| compound | system | functional | remark | quadrupole coupling C_Q of ¹⁷O [MHz] |
|---|---|---|---|---|
| low-density a-InGaZnO<sub>4</sub> model with ρ = 4.75 g·cm⁻³ | O atom (bonded to 2 In and 1 Ga; 3.10 Å from the defect) at interstitial H (charge -1; as a hydroxyl; nearest metals Ga at 2.4 Å, In at 2.5 Å, Zn at 2.7 Å, In at 2.9 Å and In at 3.0 Å) | HSE06 on r2SCAN geometries | such values missed their lab check; a learned potential made the glass; metals trap two of the electrons, and in HSE06 such forms are almost never as stable as charge +1 | 3.88 |